Computed values

hexagonal Ga<sub>3</sub>IrFeTi<sub>3</sub> (P-6) by AM05 (remark: doubtful: it includes the strain energy of another functional's geometry) -> energy of mixing from Ti3Ir2Ga3 and Ti3Fe2Ga3 in the P-62m structure -12.11 meV/atom